Calculated properties

Q: What does DFT-r2SCAN give for a (001) film of Hf2CoNi6 (about 12 Å thick (on the ordered crystal's own axes), with Pt for the outermost Ni)?
A: The magnetic moment is 0.28 μ_B/atom.

Q: What does SevenNet-0 (machine-learned potential) give for orthorhombic HfNiAs2 (Pnma) (remark: without LO-TO splitting)?
A: The top zone-centre optical mode is 231 cm^-1.

Q: What does DFT-PBEsol give for the (100) face of monoclinic InAgRbCl6 (C2) (10.4 Å thick film)?
A: The work function φ is 6.30 eV.

Q: What does r2SCAN+D3(BJ)-ATM give for the (101) surface of La2Pt2Au (P4/mbm) (12.1 Å film) (remark: doubtful)?
A: The DOS within ~0.2 eV of EF is 0.575 states/eV per atom.

Q: What does DFT (LDA) give for P_S (next to 3 Sn) in monoclinic Mo2Sn2S5Se3 (Cm) (sublattice concentration 1/15) (remark: doubtful)?
A: The net magnetic moment of the simulation cell (spin only) is 0.013 μB and the largest atomic spin magnetic moment is 0.002 μB.

Q: What does HSE03 give for In_Al in cubic Laves phase Al2La (sublattice concentration 1/16)?
A: The DOS within ~0.4 eV of EF is 0.498 states/eV per atom.

Task: estimate the AM05 result for tetragonal IrCrTiHf (I4/mmm).
Answer: magnetic moment 0.05 μ_B/atom

Q: What does WC give for Ni_Co (site 8 of 9) in trigonal Ag7Co9 (P3m1) (11.1% Ni doping)?
A: The DOS within ~0.4 eV of EF is 0.835 states/eV per atom, the DOS spin polarization near EF is -60.45 %, the net magnetic moment of the simulation cell (spin only) is 14.37 μB and the largest atomic spin magnetic moment is 1.774 μB.